Within DFT-PBEsol, the band of the Al-C stretch of CH3 bonded to Al (mixed with the skeletal bend at Al bonded to two C and two O; rock of CH3 bonded to Al; one mode per cell) at the reacting site after the step O-H* + AlMe3 → O-AlMe2* + CH4 on hydroxylated monoclinic HfO2(-111), with 2.3 terminal OH and 2.3 bridging OH per nm² (1.3 nm² cell) (remark: not checked against measurements; the product may have lower forms) is found to have an infrared intensity (per cell, field normal to the surface) of 0.7 km/mol.

The band of the bend of OH bonded to Si (mixed with the Si-O stretch of OH bonded to Si; motion of the slab's own bonds; one mode per cell) at the reacting site after the step O-Hf(C5H5)(NMe2)2* → O-HfH(C5H5)(NMe2)* + MeN=CH2 (earlier: HfCp(NMe2)3 binds at O-H and loses NMe2 as HNMe2) on α-cristobalite SiO2(101) with 4.9 single silanols per nm² (1.6 nm² cell) was studied in DFT-PBEsol (remark: not checked against measurements; the product may have lower forms), where its infrared intensity (per cell, field normal to the surface) equals 0.2 km/mol.

The band of the Si-H stretch of SiH bonded to Ge and two Si (one mode per cell) at the reacting site after the step Ge2H6(g) → Ge2H5* + H* (at the two atoms of one dimer (bare Si and bare Ge)) on bare silicon (001) surface with a 2×1 reconstruction (A_cell = 2.4 nm²) was studied in r2SCAN+rVV10 (remark: not checked against measurements; the product may have lower forms), where its infrared intensity (per cell, field normal to the surface) equals 15 km/mol.

The band of the Ga-C stretch of CH3 bonded to Ga (one mode per cell) at the reacting site before the step AlMe2* → AlMe* + Me* (earlier: AlMe3 monomer dissociates at its bond to Me) on bare amorphous InGaZnO4 (1.2 nm² cell) was studied in r2SCAN+rVV10 (remark: not checked against measurements; one small patch, and a learned potential made the glass), where its infrared intensity (per cell, field normal to the surface) equals 5.9 km/mol.